{"formula": "CsYCdBr6", "sg": "P312", "case": "(11-20) surface, 7.2 Å film", "xc": "PET-OMAD-S (machine-learned potential)", "surface energy σ [J/m2]": 0.10}
{"formula": "Mg₂BaS₃", "sg": "Immm, orthorhombic", "case": "(010) surface, 12.9 Å thick film", "xc": "r2SCAN", "surface energy σ [J/m2]": 0.48}
{"formula": "Zn₄ZrY", "sg": "F4̄3m, cubic", "case": "neutral vacancy on the Zr sublattice, 24-atom simulation cell, with respect to the elemental phases", "xc": "HSE06", "remark": "doubtful: it includes the strain energy of another functional's geometry", "formation energy E_f [eV]": 0.55}
{"formula": "ordered Ta₁.₇₅Nb₀.₂₅N", "sg": "P3m1, trigonal", "case": "O on the N site (site 4 of 4), 1 of 16 replaced", "xc": "HSE06", "electronic DOS in a window of about ±0.4 eV centered on the Fermi energy [states/eV per atom]": 0.341}
{"formula": "La₆As₂SbBiP₂", "sg": "C2/m, monoclinic", "xc": "r2SCAN", "calculated bandgap energy [eV]": 0.00}
{"formula": "ordered Mg₀.₄Cd₀.₆S₀.₄Se₀.₆", "sg": "Cm, monoclinic", "case": "(010) surface, 6.3 Å thick film", "xc": "MS-B86bl", "ionization potential [eV]": 5.87}
{"formula": "AuPtTi", "sg": "I4mm, tetragonal", "case": "neutral antisite Ti on the Au sublattice, simulation box of 27 atoms", "xc": "r2SCAN", "electronic DOS in a window of about ±0.4 eV centered on the Fermi energy [states/eV per atom]": 0.638}
{"formula": "Sn₂RhCa", "sg": "Cmcm, orthorhombic", "case": "(001) surface, 7.5 Å thick film", "xc": "PBEsol", "surface energy σ [J/m2]": 1.06}
{"formula": "Hf₄CaS₈", "sg": "R3̄m, rhombohedral", "case": "Mo on the Hf site (site 1 of 2), 1 of 8 replaced", "xc": "PET-OMat-S (machine-learned potential)", "substitution energy E_sub [eV]": 2.96}
{"formula": "ordered Zr₁.₅Ti₁.₅TaSi₄", "sg": "Pm, monoclinic", "xc": "r2SCAN", "length of lattice vector a [angstrom]": 5.130, "b [angstrom]": 3.678, "c-axis length [angstrom]": 13.45}
{"formula": "AuYSi", "sg": "P6₃mc, hexagonal", "case": "La on the Y site, 1 of 8 replaced", "xc": "PET-OMat-S (machine-learned potential)", "substitution energy E_sub [eV]": 0.13}
{"formula": "ordered Hf₀.₆Ti₀.₄Se₂", "sg": "C2/m, monoclinic", "case": "two-dimensional crystal, 1L", "xc": "r²SCAN+D3(BJ)", "cleavage energy [J/m2]": 0.37}
{"formula": "Ca2Ge3O8", "sg": "C2/m", "case": "(110) surface, 5.1 Å film", "xc": "PBEsol", "calculated bandgap energy [eV]": 3.09}
{"formula": "TlKS", "sg": "P2₁/m, monoclinic", "case": "(100) surface, 22.2 Å thick film", "xc": "PBEsol", "ionization potential [eV]": 3.33}
{"formula": "SbTeCl", "case": "sheet", "xc": "PBEsol", "remark": "doubtful", "ionization potential [eV]": 5.51}
{"formula": "Mn4Rh4Co3IrSi4", "sg": "P-43m", "xc": "HSE06", "remark": "doubtful: it includes the strain energy of another functional's geometry", "enthalpy of formation [eV per atom]": -0.74}
{"formula": "Al₂In₄B₂Sb₅As₃", "sg": "Imm2, orthorhombic", "xc": "MACE-MPA-0 (machine-learned potential)", "modulus of rigidity (Hill average) [GPa]": 17.33, "Young's modulus (Voigt–Reuss–Hill average) [GPa]": 46.72, "highest Gamma-point phonon wavenumber of the calculated cell [cm-1]": 418.5, "Poisson's ratio from the Hill-averaged bulk and shear moduli": 0.348, "H_V (empirical estimate) [GPa]": 2.617, "longitudinal wave velocity of the polycrystalline aggregate [km s⁻¹]": 3.782}
{"formula": "VRbBr₃", "case": "(101̄0) thin film, ≈13-Å-thick layer", "xc": "r2SCAN", "maximum spin magnetic moment on a single atom [Bohr magnetons]": 2.644}
{"formula": "Pt₄Co₂Fe₃", "sg": "C2/m, monoclinic", "xc": "MACE-MPA-0 (machine-learned potential)", "V/N [Å³/atom]": 13.7}
{"formula": "TaLaGe", "sg": "P4/nmm, tetragonal", "case": "(100) surface, 4.0 Å thick film", "xc": "r2SCAN", "surface energy σ [J/m2]": 1.55}
{"formula": "Pd₂Ta", "sg": "I4/mmm, tetragonal", "case": "(001) surface, 4.2 Å thick film", "xc": "r²SCAN+SOC", "electronic DOS in a window of about ±0.2 eV centered on the Fermi energy [states/eV per atom]": 1.195}
{"formula": "MgCd2HgTe4", "sg": "Pm", "case": "Cl substituting for Te (next to 1 Cd, 2 Hg and 1 Mg), 1 in 16", "xc": "GAM", "calculated widest gap in the density of states around E_F [eV]": 0.423, "calculated electronic gap between occupied and empty levels [eV]": 0.000}
{"formula": "BiInMg", "sg": "Pnma, orthorhombic", "case": "(010) surface, 10.0 Å thick film", "xc": "PBEsol", "work function φ [eV]": 3.86}
{"formula": "Ga₄Ti₂Tb", "sg": "I4/mmm, tetragonal", "case": "Nb on the Ti site, 1 of 8 replaced", "xc": "MACE-MPA-0 (machine-learned potential)", "substitution energy E_sub [eV]": 0.19}